Computed values

| Compound | Case | Theory | Remark | Result |
|---|---|---|---|---|
| Cd-doped zinc-blende ZnO (16.7% of cations replaced) | stress-free, one quasi-random Zn40Cd8O48 cell | GGA-PBEsol | not checked against measurements | total energy relative to the wurtzite structure 14.8 meV per formula unit |
| amorphous phase of In-Ga-Zn-O with 10:1:1 cation stoichiometry | O atom (of a hydroxyl; neighbours In at 2.11 Å (which has 6 O), In at 2.13 Å (6 O); H at 0.973 Å; 0.97 Å from the defect) at interstitial H (charge +1; as a hydroxyl; nearest metals In at 2.6 Å, In at 2.6 Å, Ga at 2.7 Å, In at 3.1 Å and Zn at 3.2 Å), 1 eV broadening, energy scale calibrated to ZnO's measured peak | r2SCAN with a full core hole | such values missed their lab check; a learned potential made the glass | photon energy at which the O K-edge absorption cross section first reaches 0.25 Mb 533.61 eV; spectral centroid Ec of the oxygen K-edge absorption in the range 528 to 548 eV 539.11 eV; location of the 1st of 2 maxima in the O K-edge absorption cross-section 535.9 eV; energy of the 2nd of 2 peaks in the O K-edge XANES 543.8 eV |
| Hf(OtBu)4 adsorbed on hydroxylated anatase TiO2(001), with 4.7 terminal OH per nm² | coverage 0.39 per nm², reacted: HfC16H37O4 (with H from the surface, on O) | ωB97M-V//r2SCAN+rVV10 | not checked against measurements; the real surface's reconstruction is left out; other products may be lower | reactive adsorption energy from the gas (negative if exothermic) -1.73 eV |
| individual Sb atom on a free-standing graphene membrane with one C vacancy, its 3 undercoordinated neighbours replaced by N | at the transition state for passing through | r2SCAN+rVV10 | - | energy penalty for distorting the sheet 5.68 eV |
| anatase TiO2 supercell of 8 formula units with 2 Ti replaced by Lu and 1 O vacancy | lowest arrangement found, stress-free, space group P1, the ideal anatase cell's axes a ≤ b | DFT-LDA | the same calculation in PBEsol on the r2SCAN+rVV10 structure missed its lab check; the anatase cell is probably only metastable; the anatase cell is partly reconstructed | optical relative permittivity parallel to a 5.37; optical dielectric constant along the b axis 5.26; clamped-ion dielectric constant in the c direction 5.43 |
| acac(ads) + HCOOH(ads) → Hacac(ads) + HCOO(ads) on Co(0001) | Hacac: acetylacetone (enol), acac: acetylacetonate | rev-vdW-DF2 | this method missed its lab check | activation energy relative to the separately adsorbed reactants 0.50 eV |
| Nb2CS MAX phase | r2SCAN structure | GGA-PBEsol | - | a-axis ρ₀λ figure of merit in the constant-mean-free-path approximation 8.94 ×10⁻¹⁶ Ω m²; c-axis ρ₀λ figure of merit in the constant-mean-free-path approximation 26.9 ×10⁻¹⁶ Ω m²; ρ0λ from the directionally averaged conductivity in the constant-mean-free-path approximation 11.5 ×10⁻¹⁶ Ω m² |
| gaseous SnO | name: tin monoxide | CCSD(T)//ωB97X-D3(BJ) | not checked against measurements | vertical ionization energy 10.19 eV; adiabatic ionization potential 9.79 eV; vertical electron affinity EA_v 0.50 eV; AEA 0.61 eV; vertical detachment energy of the anion 0.60 eV |